r2SCAN-D4//PBE0-D3(BJ) run on gas-phase reaction InH2(CF3) → InH2 + CF3 (remark: not checked against measurements) finished: BDE at 298 K = 240.8 kJ mol⁻¹
ωB97M-V//PBE0-D3(BJ) run on gas-phase reaction Ru(CO)4(PEt3) → Ru(CO)4 + PEt3 (remark: this method missed its lab check) finished: BDE at 298 K = 194.1 kJ mol⁻¹, reaction Gibbs energy, Δ_rG, at T = 298 K and p = 1 bar = 137 kJ mol⁻¹, reaction Gibbs energy, Δ_rG, at T = 500 K and p = 1 bar = 96 kJ mol⁻¹, reaction Gibbs energy, Δ_rG, at T = 700 K and p = 1 bar = 56 kJ mol⁻¹
r2SCAN-D4//PBE0-D3(BJ) run on the gas-phase reaction SnF4(PH3) → SnF4 + PH3 (remark: not checked against measurements) finished: BDE at 298 K = 60.9 kJ mol⁻¹
r2SCAN-D4//PBE0-D3(BJ) run on gas-phase reaction SnCl(NH2)3 → Sn(NH2)3 + Cl finished: BDE at 298 K = 368.7 kJ mol⁻¹
CCSD(T)//PBE0-D3(BJ) run on gas-phase reaction Ag(iPr-amd) → Ag + iPr-amd, iPr-amd: N,N'-diisopropylacetamidinato (remark: not checked against measurements) finished: BDE at 298 K = 206.7 kJ mol⁻¹
PBE0-D3(BJ) run on gas-phase reaction BMe3(SMe2) → BMe3 + Me2S (remark: this method missed its lab check) finished: BDE at 298 K = 40.1 kJ mol⁻¹, entropy of reaction at 298 K and 1 bar = 180 J/(mol K)
PBE0-D3(BJ) run on the gas-phase reaction Te(NCO)2 → Te(NCO) + NCO (remark: not checked against measurements) finished: BDE at 298 K = 244.4 kJ mol⁻¹, entropy of reaction at 298 K and 1 bar = 152 J/(mol K)
ωB97M-V//PBE0-D3(BJ) run on gas-phase reaction Ti(OMe)4(OH2) → Ti(OMe)4 + H2O (remark: not checked against measurements) finished: BDE at 298 K = 36.0 kJ mol⁻¹, reaction Gibbs energy, Δ_rG, at T = 298 K and p = 1 bar = -10 kJ mol⁻¹, reaction Gibbs energy, Δ_rG, at T = 500 K and p = 1 bar = -39 kJ mol⁻¹, reaction Gibbs energy, Δ_rG, at T = 700 K and p = 1 bar = -66 kJ mol⁻¹
ωB97M-V//PBE0-D3(BJ) run on gas-phase reaction MgCp(iBu) → MgCp + iBu (remark: not checked against measurements) finished: BDE at 298 K = 265.8 kJ mol⁻¹, reaction Gibbs energy, Δ_rG, at T = 298 K and p = 1 bar = 216 kJ mol⁻¹, reaction Gibbs energy, Δ_rG, at T = 500 K and p = 1 bar = 179 kJ mol⁻¹, reaction Gibbs energy, Δ_rG, at T = 700 K and p = 1 bar = 142 kJ mol⁻¹
PBE0-D3(BJ) run on gas-phase reaction GaMe2(tBu) → GaMe2 + tBu (remark: not checked against measurements) finished: BDE at 298 K = 249.4 kJ mol⁻¹, entropy of reaction at 298 K and 1 bar = 176 J/(mol K)
CCSD(T)//PBE0-D3(BJ) run on gas-phase reaction GaMe2Cl → GaMeCl + Me (remark: not checked against measurements) finished: BDE at 298 K = 316.8 kJ mol⁻¹
ωB97M(2)//PBE0-D3(BJ) run on gas-phase reaction SiCl3(NMe2) → SiCl2(NMe2) + Cl finished: BDE at 298 K = 464.5 kJ mol⁻¹
PBE0-D3(BJ) run on the gas-phase reaction Si(NHtBu)(OMe)3 → Si(OMe)3 + NHtBu (remark: not checked against measurements) finished: BDE at 298 K = 438.8 kJ mol⁻¹, entropy of reaction at 298 K and 1 bar = 205 J/(mol K)
r2SCAN-D4//PBE0-D3(BJ) run on gas-phase reaction SiF4(py) → SiF4 + pyridine, py: pyridine (remark: not checked against measurements) finished: BDE at 298 K = 42.9 kJ mol⁻¹
ωB97M-V//PBE0-D3(BJ) run on gas-phase reaction AuMe3(vtms) → AuMe3 + SiMe3(vinyl), vtms: vinyltrimethylsilane (remark: this method missed its lab check) finished: BDE at 298 K = 89.9 kJ mol⁻¹, reaction Gibbs energy, Δ_rG, at T = 298 K and p = 1 bar = 29 kJ mol⁻¹, reaction Gibbs energy, Δ_rG, at T = 500 K and p = 1 bar = -11 kJ mol⁻¹, reaction Gibbs energy, Δ_rG, at T = 700 K and p = 1 bar = -51 kJ mol⁻¹
r2SCAN-D4//PBE0-D3(BJ) run on gas-phase reaction HfCl4(PMe3) → HfCl4 + PMe3 (remark: not checked against measurements) finished: BDE at 298 K = 97.4 kJ mol⁻¹
ωB97M-V//PBE0-D3(BJ) run on gas-phase reaction B(NMe2)(OiPr)2 → B(OiPr)2 + NMe2 (remark: not checked against measurements) finished: BDE at 298 K = 480.4 kJ mol⁻¹, reaction Gibbs energy, Δ_rG, at T = 298 K and p = 1 bar = 418 kJ mol⁻¹, reaction Gibbs energy, Δ_rG, at T = 500 K and p = 1 bar = 375 kJ mol⁻¹, reaction Gibbs energy, Δ_rG, at T = 700 K and p = 1 bar = 333 kJ mol⁻¹
CCSD(T)//PBE0-D3(BJ) run on gas-phase reaction In(OtBu)3 → In(OtBu)2 + OtBu (remark: not checked against measurements) finished: BDE at 298 K = 321.0 kJ mol⁻¹
r2SCAN-D4//PBE0-D3(BJ) run on gas-phase reaction Sn(OEt)2 → Sn(OEt) + OEt (remark: not checked against measurements) finished: BDE at 298 K = 326.4 kJ mol⁻¹
r2SCAN-D4//PBE0-D3(BJ) run on gas-phase reaction NbI5 → NbI4 + I (remark: not checked against measurements) finished: BDE at 298 K = 139.8 kJ mol⁻¹
CCSD(T)//PBE0-D3(BJ) run on gas-phase reaction TaCl4Br → TaCl4 + Br finished: BDE at 298 K = 283.6 kJ mol⁻¹
CCSD(T)//PBE0-D3(BJ) run on gas-phase reaction Ni(MeCp)2 → Ni(MeCp) + MeCp (remark: not checked against measurements) finished: BDE at 298 K = 374.5 kJ mol⁻¹
ωB97M-V//PBE0-D3(BJ) run on gas-phase reaction Hf(OMe)4(PH3) → Hf(OMe)4 + PH3 (remark: not checked against measurements) finished: BDE at 298 K = 11.8 kJ mol⁻¹, reaction Gibbs energy, Δ_rG, at T = 298 K and p = 1 bar = -22 kJ mol⁻¹, reaction Gibbs energy, Δ_rG, at T = 500 K and p = 1 bar = -47 kJ mol⁻¹, reaction Gibbs energy, Δ_rG, at T = 700 K and p = 1 bar = -70 kJ mol⁻¹
r2SCAN-D4//PBE0-D3(BJ) run on gas-phase reaction TiCl4(NMe3) → TiCl4 + NMe3 (remark: not checked against measurements) finished: BDE at 298 K = 62.9 kJ mol⁻¹
CCSD(T)//PBE0-D3(BJ) run on gas-phase reaction GaEt3(NMe3) → GaEt3 + NMe3 finished: BDE at 298 K = 90.7 kJ mol⁻¹
ωB97M(2)//PBE0-D3(BJ) run on gas-phase reaction Ta(NtBu)(OMe)3 → Ta(NtBu)(OMe)2 + OMe (remark: not checked against measurements) finished: BDE at 298 K = 473.4 kJ mol⁻¹
ωB97M(2)//PBE0-D3(BJ) run on the gas-phase reaction Sc(SMe)3 → Sc(SMe)2 + SMe (remark: not checked against measurements) finished: BDE at 298 K = 365.3 kJ mol⁻¹
r2SCAN-D4//PBE0-D3(BJ) run on gas-phase reaction InCl3(PH3) → InCl3 + PH3 (remark: this method missed its lab check) finished: BDE at 298 K = 69.5 kJ mol⁻¹
ωB97M(2)//PBE0-D3(BJ) run on gas-phase reaction Si(OMe)3(O2CH) → Si(OMe)3 + O2CH (remark: not checked against measurements) finished: BDE at 298 K = 535.9 kJ mol⁻¹
PBE0-D3(BJ) run on gas-phase reaction BF3(CO) → BF3 + CO (remark: this method missed its lab check; a ligand is only loosely held) finished: BDE at 298 K = 7.7 kJ mol⁻¹, entropy of reaction at 298 K and 1 bar = 107 J/(mol K)
PBE0-D3(BJ) run on the gas-phase reaction InCl2(NHiPr) → InCl2 + NHiPr (remark: not checked against measurements) finished: BDE at 298 K = 249.6 kJ mol⁻¹, entropy of reaction at 298 K and 1 bar = 185 J/(mol K)
ωB97M(2)//PBE0-D3(BJ) run on the gas-phase reaction GaCl3(NHMe2) → GaCl3 + HNMe2 (remark: this method missed its lab check) finished: BDE at 298 K = 160.6 kJ mol⁻¹